First-principles data

the reaction MoH2Cp2* + O* → MoH2(cyclo[CCHCHCHCH])(Cp)* + OH* on Mo(321) precovered with 10.8 O per nm², 1.67 nm² cell by optB88-vdW//rev-vdW-DF2 (remark: the same calculation in rev-vdW-DF2 missed its lab check on clean surfaces' barriers; an adsorbate's ring lies on the surface, and has nearly left its metal; an adsorbed state may be short-lived; it may split as it lands; the barrier may be far too high, as the path may not begin at the reactant's lowest pose) -> reaction barrier referenced to the separately adsorbed reactants 2.00 eV
CH₃NH₂* → CH₂NH₂* + H* step on a η2-CuAl(001) slab with Al/Cu termination, Miller indices referred to axes b < c < a by r²SCAN+rVV10//rev-vdW-DF2 (remark: the same calculation in rev-vdW-DF2 missed its lab check) -> barrier height from the adsorbed reactant to the transition state 1.59 eV, apparent activation energy relative to the gas-phase reactant 0.12 eV
N diffusion along the Σ11 (113)[11̄0] symmetric tilt grain boundary in fcc Au by r2SCAN (remark: this method missed its lab check) -> [11̄0] diffusion activation energy, migration plus any defect formation 0.67 eV, [332̄] diffusion activation energy, migration plus any defect formation 0.78 eV, minimum activation energy over directions, referenced to bulk diffusion -0.06 eV, ΔQ + E_seg for the direction of lowest activation energy, with ΔQ = Qgb − Q_bulk -0.41 eV
initially bare Ge(100), with buckled dimers (p(2×2)), then modified (added HF: 6.3 per nm²), recoil ejection of HF from the surface, kick along the outward normal to the group HF as a whole, which has no covalent bonds to the surface and whose F is outermost, 1.28 nm² cell at 0 K by r²SCAN molecular dynamics (remark: not checked against measurements; may be off, as the trajectory didn't conserve energy well) -> estimated asymptotic outward kinetic energy of HF for an initial recoil energy of 1.415 eV 0.14 eV
amorphous SiO₂ slab with an areal density of 4.1 OH per nm², etch step (*O)2SiF2 + HF(g) → (*O)SiF3 + *OH (HF breaking the Si-O back bond, with a neighbouring group of the surface as the proton's relay), at a site where one Si atom starts bonded to F at 1.58, F at 1.58, O at 1.59, O at 1.61 Å, 1.45 nm² cell by ωB97M-V//r²SCAN+rVV10 with a CCSD(T) cluster correction (remark: not checked against measurements; one patch of a glass that a learned potential made; one site of one small amorphous model; the surface is metastable, as it has a lower form) -> energy of the product relative to the separated reactants -0.33 eV
O interstitial near the o-Hf₀.₅Zr₀.₅O₂(100)/a-SiO₂ interface, 0.1 Å into the orthorhombic Hf0.5Zr0.5O2 from interface 1, bonded to 2 Hf + 1 Zr at charge +1, bonded to 1 Hf + 1 Si + 1 Zr at charge -2 by HSE06 (remark: one site in one model; the defect moves or rebonds away from this site; this method missed its lab check) -> (0/-2) charge transition level above the VBM of amorphous SiO₂ 2.71 eV, E_CBM(a-SiO₂) − ε(0/-2) 4.76 eV
ordered In₀.₅Al₀.₅P in P4̄m2, #115, As substituting for In (As(In)) by r2SCAN -> shortest As–P bond length, q = -1 2.45 angstrom, displacement of As from the lattice site in charge state -1 0.51 angstrom, shortest As–P bond length, q = -2 2.40 angstrom, displacement of As from the lattice site in charge state -2 0.86 angstrom
H-adsorbed Nb(110) (θ = 13.0 H/nm², initially adsorbate-free surface), removal of one surface atom as Nb(g), 0.92 nm² cell by rev-vdW-DF2//r²SCAN+rVV10 (remark: not checked against measurements; an upper bound) -> removal energy of the most easily removed site found, with surface species providing any ligands 8.96 eV
HfO₂ in Pca2₁, #29, W substituting for Hf (W(Hf)), charge -2, spin 1, about C1 symmetry, nucleus: W with 6 O at 2.09 to 2.32 Å and 1 Hf at 2.88 Å, part of the defect and with the most spin by HSE06 (remark: transition-metal guests' couplings missed their lab check; this charge is never the stable one; much of the isotropic part may be the PAW potential's error; the PAW potential made test molecules' isotropic parts too large; the electron may be partly the host's own; the orbital term is left out, and may be large; the isotropic part lacks core polarization; in a test radical the isotropic part was over 25% off the all-electron value) -> ¹⁸³W isotropic hyperfine coupling constant -148 MHz
2H-MoS₂ in P6₃/mmc, #194, Ge substituting for S (Ge(S)) by HSE06 -> double acceptor level (−1/−2) below Ec 0.35 eV
(CH₃)₂NNH₂* → CH₃N(CH₂)NH₂* + H* on Rh(111) with 2.5 nm⁻² of preadsorbed N,N'-dimethylacetamidinate, 1.57 nm² cell, Me-amd: N,N'-dimethylacetamidinate by harmonic transition-state theory on optB88-vdW//rev-vdW-DF2 (remark: the same calculation in rev-vdW-DF2 missed its lab check on clean surfaces' barriers; may be too fast, as any rise to the separated fragments isn't counted) -> log10 kf(200 °C) in s⁻¹ 6.6, log10 kf(300 °C) in s⁻¹ 7.7, log10 kf(400 °C) in s⁻¹ 8.5
amorphous indium zinc oxide with an atomic In:Zn ratio of 2:1, In atom (bonded to 5 O; to 6 O without the defect; 2.20 Å from the defect) at an O vacancy (charge 0; the missing O was bonded to 3 In and 1 Zn; nearest metals In at 1.7 Å, In at 2.2 Å, Zn at 2.3 Å, In at 2.7 Å and Zn at 3.4 Å) by r2SCAN (remark: not checked against measurements; a learned potential made the glass; it may ionize in a larger cell; with the core hole its sign may differ) -> In 1s binding energy shift in the initial-state approximation, relative to the In mean in the pristine film 0.02 eV, initial-state ΔBE(In 1s) vs. the same atom without the defect 0.43 eV
Re in P63/mmc, cleavage on the (10-11) plane, cut between atomic planes 1.75 Å apart, reconstructed in a cell of 5.24 × 5.51 Å at 105° by r2SCAN (remark: not checked against measurements; in r2SCAN the structure is unstable, or nearly so, even before it's strained) -> Griffith work of fracture after relaxation (both fracture surfaces together, lowest-energy structure identified by r2SCAN) 7.02 J/m^2
bare (100) face of TiN, surface N atom (bonded to 5 Ti, and to Si of the adsorbate; 0.1 Å above the adsorbate-free surface's top heavy atom) beside the adsorbed product of the step SiH3(NSi2H6) → SiH3* + NSi2H6*, coverage 0.86 per nm² by r²SCAN ΔSCF on r²SCAN+rVV10 geometries (remark: its lab check passed, but had no case like this; the program warned about the relaxation's electronic state; the product may have lower forms) -> N 1s BE (vs. EF, one-point calibration to experiment) 397.69 eV, N 1s chemical shift referenced to the substrate's own N 1s line 0.47 eV, initial-state N 1s chemical shift referenced to the substrate signal 0.14 eV, core-hole screening contribution to the N 1s BE shift relative to the substrate signal 0.33 eV
gas-phase reaction CH2CNCCH → CHCNC + CH2 by r²SCAN+rVV10//PBE0-D3(BJ) (remark: not checked against measurements) -> reaction enthalpy at 298 K 401.4 kJ mol⁻¹
clean (101̄0) facet of AlN, ordered monolayer of the sulfonic acid C10H5F17O3S (R-SO3H → RSO3* + H*, R = 1H,1H,2H,2H-perfluorodecyl, H* on a surface anion), 2.59 molecules per nm², 2 per cell by rev-vdW-DF2 (remark: this kind of calculation missed its lab check) -> film thickness from the topmost atom of the uncoated substrate to the topmost atom of the monolayer, ignoring hydrogen 11.7 angstrom
hexagonal La₂O₃ in P3̄m1, #164, Sb substituting for La (Sb(La)), charge -1, spin 1/2, about Cs symmetry, nucleus: La with 7 O at 2.36 to 2.79 Å, 3.48 Å from the atom with the most spin, mean of 2 alike by HSE06 (remark: this charge is never the stable one; the isotropic part lacks core polarization) -> A_iso(¹³⁹La) 5.79 MHz, anisotropic ¹³⁹La hyperfine coupling constant b (A∥ = a + 2b) 4.14 MHz
InGaZnO₄ (amorphous, surface OH: 6.9 nm⁻²), band of the antisymmetric Al-C stretch of CH3 bonded to Al (mixed with the skeletal bend at Al bonded to two C and two O; one mode per cell) at the reacting site before the step O-H* + O-AlMe2* → (O)2AlMe* + CH4 (earlier: AlMe3 monomer binds at O-H and loses Me as CH4), 1.2 nm² cell by r²SCAN+rVV10 (remark: one small patch, and a learned potential made the glass) -> avg. bond length (stretching bonds) 1.967 angstrom
vacancy-compensated Sr-doped Pca2₁ Hf₀.₅Zr₀.₅O₂, Sr on 3.12% of cation sites and vacancies on 1.56% of O sites, (111) film at +1% biaxial strain, one quasi-random Zr16Hf15SrO63 cell, uniform polarization reversal with oxygen crossing the cation planes, through Pbcm by r²SCAN+rVV10 (remark: this method missed its lab check; real films switch at far lower fields) -> intrinsic coercive field for forward switching, from the steepest slope of the energy path 18.0 MV/cm, Ec,int from the path's maximum slope, backward direction 16.3 MV/cm
an extra Mo atom in amorphous As2Se3, mean over cells' lowest sites by HSE06 on r²SCAN geometries (remark: not checked against measurements; a learned potential made the glass; the guest binds to a flaw of the glass in some cells; inside a band) -> transition level (+5/+4) above Ev -0.23 eV, transition level (+4/+3) above Ev -0.07 eV, triple donor level (+3/+2) above Ev -0.07 eV
Hf(CH3O)(MeCp) adsorbed on Hf/N-terminated HfN(100) by r²SCAN+rVV10//rev-vdW-DF2 (remark: the same calculation in rev-vdW-DF2 missed its lab check) -> formation energy referenced to solid Hf and gas-phase CH₄, H₂O and H₂ 4.29 eV
O vacancy with added H near the interface of monoclinic HfO₂(001) on amorphous SiO₂, 0.8 Å into the monoclinic HfO2 from interface 2 by HSE06 (remark: one site in one model; the passivant doesn't stay bonded at the defect; this method missed its lab check) -> isotropic hyperfine coupling constant A_iso of the 177Hf nucleus with the most spin density, charge state +2 362.6 MHz
loss of one O atom from adsorbed N₂O to the Ru(0001) surface, leaving N₂* and O*, at a CH₂CHCHCH₂ precoverage of 2.0 per nm², 1.02 nm² cell by r²SCAN+rVV10//rev-vdW-DF2 (remark: the same calculation in rev-vdW-DF2 missed its lab check on clean surfaces' barriers) -> barrier height from the adsorbed reactant to the transition state 0.21 eV, reverse reaction barrier with respect to separately adsorbed products 2.99 eV, apparent activation energy relative to the gas-phase reactant -1.46 eV
amorphous multicomponent oxide with In, Ga and Zn cations in a mole ratio of 1:4:1, Zn atom (neighbours O at 1.93, 2.06, 2.08 and 2.10 Å; H at 1.68 Å; nearest metal Ga at 2.96 Å; 1.68 Å from the defect) at an O vacancy holding one H (charge -1; as H on metal; the missing O was bonded to 2 Ga and 1 Zn; nearest metals Ga at 1.5 Å, Ga at 1.5 Å, Zn at 2.1 Å, Zn at 3.5 Å and Zn at 3.6 Å) by r2SCAN (remark: such values missed their lab check; a learned potential made the glass; metals trap two of the electrons, and in HSE06 such forms are almost never as stable as charge +1) -> ⁶⁷Zn quadrupole coupling C_Q (eQV_zz/h) -8.6 MHz, EFG tensor asymmetry 0.86